Compound  Case  Theory  Remark  Result
clean strained Si(001)-(2×1), ε∥ = −3.0%  neutral S atom on Si's site, 2.22 nm² cell  r2SCAN+rVV10  this method missed its lab check; may include the trapping of the dopant's carrier  ΔE_seg (L9 → L1, surface layer), <0 favourable -3.19 eV; E_seg, 9th → 2nd layer (negative if favorable) -1.33 eV; E_seg(9→3), inter-row site, negative = favourable -0.22 eV; E_seg(9→4), inter-row site, negative = favourable -0.22 eV
H-covered diamond(001)-2×1  neutral Si atom on C's site, 1.01 nm² cell  RPBE//r2SCAN+rVV10  r2SCAN+rVV10 missed its lab check  ΔE_seg (L9 → L1, surface layer), <0 favourable -3.07 eV; E_seg, 9th → 2nd layer (negative if favorable) -1.93 eV; E_seg(9→3), inter-row site, negative = favourable -1.76 eV; E_seg, 9th → 3rd layer, under a dimer row (negative if favorable) 0.19 eV; E_seg(9→4), inter-row site, negative = favourable -1.03 eV; segregation energy to the 4th atomic layer from the 9th, under a dimer row (negative = energetically favored) 0.75 eV
clean strained Si(001)-(2×1), ε∥ = −3.0%  neutral Sb atom on Si's site, 2.22 nm² cell  HSE06-D3(BJ)//r2SCAN+rVV10  r2SCAN+rVV10 missed its lab check; its electronic state is in doubt; may include the trapping of the dopant's carrier  ΔE_seg (L9 → L1, surface layer), <0 favourable -1.77 eV; E_seg, 9th → 2nd layer (negative if favorable) -0.61 eV; E_seg(9→3), inter-row site, negative = favourable -0.34 eV; E_seg, 9th → 3rd layer, under a dimer row (negative if favorable) -0.29 eV; E_seg(9→4), inter-row site, negative = favourable -0.32 eV; segregation energy to the 4th atomic layer from the 9th, under a dimer row (negative = energetically favored) -0.18 eV